First-principles data

MgCuAu4 in C2/m by r2SCAN meta-GGA => formation enthalpy -0.25 eV per atom
GaMn6Ge in No. 187 by r2SCAN meta-GGA => formation enthalpy -0.13 eV per atom
FeTl2SbO6 in No. 1 by r2SCAN+U => formation enthalpy -1.21 eV per atom
SnAgSr2 in No. 123 by r2SCAN meta-GGA => formation enthalpy -0.48 eV per atom
Rh2La2Ge in No. 15 by r2SCAN meta-GGA => formation enthalpy -0.89 eV per atom
Na2UO3 in C2/m by r2SCAN+U => formation enthalpy -2.67 eV per atom
NaLiInF5 in C2/c by r2SCAN meta-GGA => formation enthalpy -2.95 eV per atom
Al3Cu7Ca2 in No. 10 by r2SCAN meta-GGA => formation enthalpy -0.26 eV per atom